Crystal, Space group, Case, Functional, Remark, Result
HfV2P(100) slab, "Cmcm, orthorhombic", 5.0 Å thick layer, HISS, doubtful: it includes the strain energy of another functional's geometry, surface energy σ 2.87 J/m2
RbMgBi, "P4/nmm, tetragonal", -, LDA, doubtful: it includes the strain energy of another functional's geometry, heat of formation -0.54 eV/atom
Ba2CaPt7Al2, R-3m, "neutral Al vacancy, 48-atom cell", r²SCAN, -, DOS near EF (about ±0.4 eV) 0.377 states/eV per atom
ordered Sc0.75Al0.25N, "P-43m, cubic", -, PET-OMat-S (machine-learned potential), -, volume 13.6 Å³ per atom